DFT results

Task: estimate the r2SCAN+rVV10 with HSE06 band edges result for a vacant S site in BaS₃ (space group #18) (Wyckoff 4c, x = 0.19, y = 0.21, z = 0.59, in the chemical potential limit that most favors the defect) (remark: The perfect crystal gains by a distortion that a defect or a carrier set off in another calculation, so it is probably unstable at 0 K, and these numbers are for the undistorted form).
Answer: formation energy with Fermi level in mid gap 0.66 eV

Task: estimate the r2SCAN with HSE06 band edges result for N on Si's site in Si2(CN2)N2 (space group Aea2) (in equilibrium with the phases into which the crystal would decompose).
Answer: formation energy with Fermi level in mid gap 6.50 eV